Simulation summary

According to DFT-PBE, the (11-20) surface of MgBe3O4 in P3m1 (5.7 Å film) has a conduction band minimum below the vacuum level of 2.08 eV.
According to PBE+D3(BJ), the (010) surface of Ga3As2Sb in Imm2 (18.8 Å film) has a conduction band minimum below the vacuum level of 4.22 eV.